Calculated properties

bare β-Si3N4(0001), band of the rock of CH3 bonded to C (mixed with the rock of CH2 bonded to C and N; the 3rd highest in wavenumber of 3 such; one mode per cell) at the reacting site after the step Hf(NEtMe)4 → Hf(NEtMe)3* + NEtMe*, 1.5 nm² cell by r2SCAN+rVV10 (remark: not checked against measurements; the product may have lower forms) => infrared intensity (per cell, field normal to the surface) 0.0 km/mol
Si2N2O [Cmc21], P on Si's site, net spin 0 μB at charge +1 and 1 μB at charge 0 by HSE06 + one-dimensional multiphonon theory (remark: one charge is never the lowest (negative U); from an extrapolated curve; other routes probably dominate; such values missed their lab check badly, and real capture can be far faster) => direct multiphonon capture cross-section at 300 K (electron capture at charge +1) 4.1e-15 cm², direct multiphonon capture cross-section at 150 K (electron capture at charge +1) 1.7e-15 cm², direct multiphonon capture cross-section at 450 K (electron capture at charge +1) 8.4e-15 cm², direct multiphonon capture coefficient at 300 K (electron capture at charge +1) 7e-08 cm³/s, activation energy of the capture cross-section near 300 K (electron capture at charge +1) 0.05 eV
reactant adduct in the vapor-phase ligand-exchange step ZrCl4 + In(CH3)3 → Zr(CH3)Cl3 + In(CH3)2Cl, singlet by ωB97X-D3(BJ) => entropy at 298 K and 1 bar relative to the separated reactants -188.0 J/(mol K), Zr-In distance (additional bond between the two reactants) 2.93 Å, Zr-In Mayer bond order (additional bond between the two reactants) 0.17, Zr-C distance (additional bond between the two reactants) 2.73 Å, Zr-C Mayer bond order (additional bond between the two reactants) 0.32, total Hirshfeld charge on the first reactant's atoms -0.20 e
a-InGaZnO4 functionalized with OH at 6.9 groups/nm², O atom (in Cl2HHfO; bonded to H and Hf, and to Ga of the surface; donating an H bond to O) of the adsorbed product of the step O-HfCl3* + H2O → O-HfCl2(OH)* + HCl (earlier: HfCl4 binds at O-H and loses Cl as HCl), coverage 0.86 per nm² by r2SCAN on r2SCAN+rVV10 geometries (remark: one small patch, and a learned potential made the glass; the surface is metastable, as it has a lower form; the product may have lower forms) => Bader charge of O (ground state) -1.33 e, Bader charge of O (with the core hole, counting its charge) -1.00 e, adsorbate's gain of Bader electrons with the core hole (which overstates the charge transfer) 0.29
amorphous oxide with a metal composition of In:Ga:Zn = 2:1:2, O atom (of those within 4 Å) whose 1s level changes most at an O vacancy (charge 0) by LAK with a full core hole on r2SCAN geometries (remark: such values missed their lab check; a learned potential made the glass; some sites may ionize in a larger cell; some sites include a lasting rearrangement of the glass) => centroid of the O K-edge absorption (over 528 to 548 eV, with 1 eV broadening, calibrated to ZnO's measured peak, mean over the 5 sites where it's bonded to 2 In, 1 Ga and 1 Zn) 538.31 eV, centroid of the O K-edge absorption (over 528 to 548 eV, with 1 eV broadening, calibrated to ZnO's measured peak, mean over the 3 sites where it's bonded to 1 In and 2 Ga) 538.72 eV, shift of the onset of the O K-edge absorption (relative to the same atom without the defect, mean over 27 sites) -0.26 eV, shift of the onset of the O K-edge absorption (relative to the same atom without the defect, lowest of 27 sites) -1.32 eV
Cd(C3H2O4)2(H2O)3²⁻ ion in water solution, octahedral, singlet, ligand bound by 3 carboxyl O; ligand, in any protonation state: malonate by ωB97M-V/SMD//B3LYP-D4 with no outer waters => lowest Wiberg bond order from Cd to the ligand's carboxyl O 0.12, highest Wiberg bond order from Cd to the ligand's carboxyl O 0.13, lowest Wiberg bond order from Cd to water 0.08, highest Wiberg bond order from Cd to water 0.10
B3 aluminum arsenide, v_Al center, net spin 2 μB at charge -1 and 1 μB at charge -2 by HSE06 (remark: the spin is unsure; the carrier changes its orbital on the way; from an extrapolated curve; such barriers missed their lab check, and real ones can be far lower) => classical capture barrier from the configuration-coordinate curves (hole capture at charge -2) 0.87 eV
α-aluminium oxide, Pb_Al center, net spin 0 μB at charge +1 and 1 μB at charge 0 by HISS => mass-weighted displacement ΔQ between the charge states (+1/0) 2.91 amu^½ Å, largest displacement of an atom between the charge states (+1/0) 0.17 Å
the reaction Ti(CH3)Cl3* + SiI3* → Ti(CH3)Cl2* + SiClI3* on Si-terminated C49-TiSi2(021) (axes a < c < b) by harmonic transition-state theory on rev-vdW-DF2 (remark: this method missed its lab check on barriers; the surface itself rearranges; DFT didn't follow the whole path) => log10 of the backward rate constant in s⁻¹ (300 °C, per site at unit coverages) 11.0
adsorbed cyclo-C(O)CCH2CHCCCH2CH2 on the (100) surface of iridium by r2SCAN+rVV10//rev-vdW-DF2 (remark: the same calculation in rev-vdW-DF2 missed its lab check) => formation energy (against H2O(g), CH4(g) and H2(g)) 7.24 eV
cubic In3AlAs4 [P-43m], Mn_In center, an ordered alloy, in the growth that favours it most, with chemical potentials relative to the elements of -1.04 eV for Mn and -0.72 eV for In by r2SCAN+rVV10 with HSE06 band edges (remark: the defect may not keep this charge in a larger cell; not checked against measurements) => formation energy with Fermi level at valence band top (charge +2) 1.84 eV
monoclinic zirconium oxide, Ni_Zr center, charge 0, spin 1, about C1 symmetry, nucleus: Zr with 7 O at 2.05 to 2.28 Å, 3.87 Å from the atom with the most spin by PBEsol on HSE06 geometries (remark: not checked against measurements; a lower, rearranged state exists; not a gapped ground state in this method) => quadrupole coupling eQVzz/h of ⁹¹Zr -32.2 MHz
Si [Fd-3m], ordered alloy with Te on 1 of 16 Si sites, neutral Si15Te cell of symmetry R3m, in shear on (111) along [11-2], other stresses relaxed by r2SCAN (remark: the structure may change to another form before the highest stress; the cell distorts with no load, and only one orientation of that was followed; a metastable form, as the cell has a lower one with no load) => strain energy (at 10.5% shear strain) 22.2 meV/atom, strain energy (at 14% shear strain) 35.6 meV/atom, strain energy (at 17.5% shear strain) 52.0 meV/atom, strain energy (at 21% shear strain) 71.3 meV/atom, strain energy (at 24.5% shear strain) 94.2 meV/atom, strain energy (at 28% shear strain) 120.8 meV/atom
an N dangling bond (backed by two Si) with added F near the interface of Si3N4 on the polar faces of Al0.25Ga0.75N, 4.6 Å into the amorphous Si3N4 from interface 2, the N face, (000-1), of Al0.25Ga0.75N against Si3N4 by r2SCAN (remark: one site in one model; shallow levels aren't counted; a lower structure may be missing; the passivant doesn't stay bonded at the defect; the defect moves or rebonds away from this site; a nearby site is lower; a lower state of another sort isn't counted; the carrier is trapped on other atoms nearby) => stable charge with the Fermi level at the VBM of Al0.25Ga0.75N 1 e, stable charge with the Fermi level at the CBM of Al0.25Ga0.75N -2 e
acac(ads) + N2H4(ads) → Hacac(ads) + NH2NH(ads) on Pt(111), Hacac: acetylacetone (enol), acac: acetylacetonate by harmonic transition-state theory on r2SCAN+rVV10//rev-vdW-DF2 (remark: the same calculation in rev-vdW-DF2 missed its lab check on barriers) => log10 of the backward rate constant in s⁻¹ (300 °C, per site at unit coverages) 9.1
amorphous oxide of Ga and Zn in the atomic ratio 1:1, Zn atom (bonded to 5 O and 1 H; to 4 O without the defect; 1.80 Å from the defect) at interstitial H (charge -1; as H on metal; nearest metals Zn at 1.6 Å, Zn at 1.8 Å, Ga at 3.1 Å, Ga at 3.2 Å and Zn at 3.3 Å) by HSE06 on r2SCAN geometries (remark: such values missed their lab check; a learned potential made the glass; usually not the lowest form at this charge) => quadrupole coupling C_Q of ⁶⁷Zn -19.0 MHz